{"formula": "oxygen vacancy near the interface of (110)-oriented GaAs with HfO2", "case": "0.8 Å into the amorphous HfO2 from interface 1, the upper (110) face of GaAs against HfO2, at a site bonded to 1 Ga + 2 Hf", "xc": "r2SCAN", "remark": "one site in one model; shallow levels aren't counted", "preferred charge state in the p-type limit (Fermi level at the GaAs VBM) [e]": 0.00, "favored charge state under n-type-limit conditions, EF = EC of GaAs [e]": -2}